Calculated properties

SevenNet-l3i5 (machine-learned potential) gives AgMnAlTe3 (P1) a G_Hill of 14.45 GPa, a Hill Young's modulus EH of 38.77 GPa, a ν (Hill average) of 0.342, a longitudinal wave velocity of the polycrystalline aggregate of 3.455 km/s, a polycrystalline transverse sound velocity of 1.695 km/s and a θD from the mean sound velocity of 179.4 K.